DFT (LDA) run on Co3Pd (space group R-3m) finished: calculated band gap = 0.00 eV
DFT (LDA) run on GeSe, 2D form finished: calculated band gap = 0.82 eV
DFT (PBE) run on monoclinic Bi₂MnSe₄ (space group No. 12), (001)-plane biaxial strain: -1.5% finished: calculated band gap = 0.28 eV
TPSS run on monoclinic TaZr₂HfSe₈ (space group No. 12), [001]–[010] shear strain: +2.4% finished: calculated band gap = 0.00 eV
DFT (PBEsol) run on rhombohedral NbTaLi₂O₆ (space group No. 148), (0001)-plane biaxial strain: +1.5% finished: calculated band gap = 2.78 eV
WC run on tetragonal Si₂CGe (space group No. 115), (001) plane strained biaxially by +2%, remaining dimensions unchanged finished: calculated band gap = 0.00 eV
GW (G0W0@PBE) run on trigonal InScN₂ (space group No. 156) finished: calculated band gap = 2.16 eV
DFT (PBEsol) run on rhombohedral Zr₂Si₃C₃Sn₂ (space group No. 160) finished: calculated band gap = 0.00 eV
DFT (PBE) run on SnBiSbS4 (space group I-4m2), at 3 GPa finished: calculated band gap = 0.00 eV
LDA (VWN) run on trigonal Sn₆O (space group No. 162) finished: calculated band gap = 0.00 eV
PBE0@PBE run on alpha-AgSbS₂ (space group No. 15), +1.5% axial strain in the [001] direction finished: calculated band gap = 2.78 eV [lab value: unstrained AgSbS2 (miargyrite, C2/c): band gap 1.7 eV]
WC run on zinc-blende BeS (space group F-43m), +0.75% uniaxial strain along [001] finished: calculated band gap = 2.94 eV [lab value: unstrained BeS (F-43m): band gap 5.5 eV]